Computed values

Compound, Symmetry, Functional, Cell volume per atom [Å3/atom]
Co4Si, I4/m, GGA-PBEsol, 10.3